Calculated properties

1. tetragonal Sm₁₆Zn₇AlSb₃₂ (I4̄2m): r²SCAN+rVV10 ΔE_f -0.9 eV per atom
2. rhombohedral LiNi₃Ga₄ (R3̄m): DFT (r2SCAN) ΔE_f -0.4 eV per atom
3. tetragonal Zr₃Se (P4₂/n): DFT (r2SCAN) ΔE_f -0.8 eV per atom
4. orthorhombic SrAl₂Te₂Se₂ (Cccm): r²SCAN+rVV10 ΔE_f -1.2 eV per atom
5. orthorhombic LuCuO₃ (Pnma): DFT (r2SCAN) ΔE_f -2.2 eV per atom
6. hexagonal NiSe (P63/mmc): r²SCAN+rVV10 ΔE_f -0.4 eV per atom; vs experimental value: NiSe (phase not stated): formation enthalpy -74.9 kJ/mol (298 K)
7. Cd2Sb2O7 (Fd-3m): r²SCAN+rVV10 ΔE_f -1.6 eV per atom
8. tetragonal BeHgGe₂As₄ (I4̄): DFT (r2SCAN) ΔE_f -0.1 eV per atom
9. orthorhombic Ca₃Pt₂P₃ (Cmcm): DFT (r2SCAN) ΔE_f -1.2 eV per atom
10. rhombohedral Bi₂SeS₂ (R3m): r²SCAN+D4 ΔE_f -0.4 eV per atom
11. tetragonal Mn₈Co (I4/mmm): DFT (r2SCAN) ΔE_f -0.1 eV per atom
12. monoclinic Mg₁₆Sn₁₆As₁₅P₁₆N (C2): HSEsol ΔE_f -0.4 eV per atom
13. tetragonal Er₂OsCd (P4/mmm): r²SCAN+rVV10 ΔE_f -0.4 eV per atom
14. YBO3 (Cmcm): DFT (r2SCAN) ΔE_f -3.4 eV per atom
15. orthorhombic BiSbO₄ (Pnna): hybrid DFT (HSE06) ΔE_f -1.3 eV per atom
16. hexagonal Hf₅Pb₃ (P6₃/mcm): DFT (r2SCAN) ΔE_f -0.1 eV per atom
17. monoclinic Cu₂MgIn₂S₅ (Cm): r²SCAN+rVV10 ΔE_f -0.8 eV per atom
18. tetragonal Ba₂InO₃F (P4/nmm): r²SCAN+rVV10 ΔE_f -2.9 eV per atom
19. triclinic W₁₁Al₄ (P1̄): DFT (r2SCAN) ΔE_f 0.0 eV per atom
20. orthorhombic Bi₂ZrO₅ (Pnma): hybrid DFT (HSE06) ΔE_f -2.0 eV per atom
21. tetragonal Ti₂VPd (P4/mmm): DFT (r2SCAN) ΔE_f -0.3 eV per atom
22. orthorhombic Ba₅Rh₁₄B₁₀ (Fmmm): DFT (r2SCAN) ΔE_f -0.5 eV per atom
23. hexagonal Nb₃S₄ (P6₃/m): r²SCAN+rVV10 ΔE_f -1.3 eV per atom
24. Sc2TeO6 (P42/mnm): DFT (r2SCAN) ΔE_f -2.7 eV per atom
25. monoclinic La₇Cu₁₆ScO₃₂ (C2): hybrid DFT (HSE06) ΔE_f -1.7 eV per atom
26. CuSe (Cmcm): DFT-PBEsol ΔE_f -0.1 eV per atom; vs experimental value: formation enthalpy -36.8 kJ/mol (β, 298 K)
27. Sc6Mg5Sn (Cmmm): DFT (r2SCAN) ΔE_f -0.2 eV per atom
28. tetragonal Fe₅Ni₂ (I4/mmm): DFT (r2SCAN) ΔE_f 0.0 eV per atom
29. hexagonal Sm₂RuGa₃ (P6₃/mmc): DFT (r2SCAN) ΔE_f -0.7 eV per atom
30. orthorhombic Ba₃Pd₂Zn₃ (Cmcm): DFT (r2SCAN) ΔE_f -0.4 eV per atom
31. monoclinic Hf₄CO (P2₁/c): DFT (r2SCAN) ΔE_f -1.3 eV per atom
32. tetragonal Mg₂CuAg (P4/mmm): DFT (r2SCAN) ΔE_f -0.1 eV per atom